Computed values

| formula | space group | case | functional | remark | result |
|---|---|---|---|---|---|
| GaAs | F-43m | ordered alloy with Si substituting for 1 of 8 As atoms, charge-neutral Ga8As7Si cell with F-43m symmetry, under [111] uniaxial tensile stress, remaining stresses zero | r2SCAN | - | tensile Cauchy stress σ at a strain of 1% 1.11 GPa; tensile Cauchy stress σ at a strain of 2.5% 2.86 GPa; tensile Cauchy stress σ at a strain of 5% 5.66 GPa; tensile Cauchy stress σ at a strain of 7.5% 8.31 GPa; tensile Cauchy stress σ at a strain of 10% 10.6 GPa; tensile Cauchy stress σ at a strain of 12.5% 12.4 GPa |
| Si | Fd-3m | under a constant hydrostatic pressure of 4 GPa, in tension along [100], other stresses relaxed, stress and strain counted from the hydrostatic state | PBEsol | - | tensile Cauchy stress σ at a strain of 1% 1.25 GPa; tensile Cauchy stress σ at a strain of 2.5% 3.21 GPa; tensile Cauchy stress σ at a strain of 5% 6.62 GPa; tensile Cauchy stress σ at a strain of 7.5% 10.2 GPa; tensile Cauchy stress σ at a strain of 10% 13.7 GPa; tensile Cauchy stress σ at a strain of 12.5% 17.2 GPa |
| AlN | P63mc | ordered alloy with Mn on 1 of 8 Al sites, wurtzite structure, neutral Al7MnN8 cell of symmetry P3m1, in tension along [0001], other stresses relaxed | PBEsol | - | tensile Cauchy stress σ at a strain of 15% 36.9 GPa; tensile Cauchy stress σ at a strain of 17.5% 38.5 GPa; tensile Cauchy stress σ at a strain of 18.8% 38.4 GPa |
| BaTiO3 | P4mm | tetragonal perovskite structure, in tension along [001], other stresses relaxed | r2SCAN | in r2SCAN the structure is unstable, or nearly so, even before it's strained | tensile Cauchy stress σ at a strain of 9.4% 3.54 GPa; tensile Cauchy stress σ at a strain of 10% 3.57 GPa; tensile Cauchy stress σ at a strain of 10.6% 3.62 GPa; tensile Cauchy stress σ at a strain of 11.2% 3.65 GPa; tensile Cauchy stress σ at a strain of 11.9% 3.67 GPa |
| Al | Fm-3m | in uniaxial strain normal to (100), lateral lattice held | PBEsol | past the first instability in r2SCAN | tensile Cauchy stress σ at a strain of 24% 12.4 GPa; tensile Cauchy stress σ at a strain of 27% 12.8 GPa; tensile Cauchy stress σ at a strain of 30% 13.1 GPa; tensile Cauchy stress σ at a strain of 33% 13.2 GPa; tensile Cauchy stress σ at a strain of 36% 13.2 GPa; tensile Cauchy stress σ at a strain of 39% 13.1 GPa |
| GaN | P63mc | ordered alloy with Si substituting for 1 of 8 N atoms, hexagonal wurtzite, P3m1-symmetric Ga8N7Si cell with no net charge, stretched along [0001], free of lateral and shear stress | PBEsol | - | tensile Cauchy stress σ at a strain of 1% 2.79 GPa; tensile Cauchy stress σ at a strain of 2.5% 6.93 GPa; tensile Cauchy stress σ at a strain of 5% 13.4 GPa; tensile Cauchy stress σ at a strain of 7.5% 18.5 GPa; tensile Cauchy stress σ at a strain of 8.8% 20.2 GPa; tensile Cauchy stress σ at a strain of 10% 21.3 GPa |
| CoSi2 | Fm-3m | CaF2-type, uniaxial tensile stress along [100] superimposed on a fixed hydrostatic pressure of 8 GPa, other stresses relaxed, stress and strain measured from the pressurized state | r2SCAN | run without spin, though a magnetic state lies lower at the highest stress; past the first instability in r2SCAN | tensile Cauchy stress σ at a strain of 15% 17.6 GPa; tensile Cauchy stress σ at a strain of 17.5% 19.7 GPa; tensile Cauchy stress σ at a strain of 20% 22.4 GPa; tensile Cauchy stress σ at a strain of 22.5% 25.7 GPa; tensile Cauchy stress σ at a strain of 25% 28.9 GPa; tensile Cauchy stress σ at a strain of 27.5% 32.0 GPa |
| Ta | Im-3m | in tension along [211], other stresses relaxed | r2SCAN | - | tensile Cauchy stress σ at a strain of 12.5% 13.9 GPa; tensile Cauchy stress σ at a strain of 15% 15.0 GPa; tensile Cauchy stress σ at a strain of 16.2% 15.1 GPa |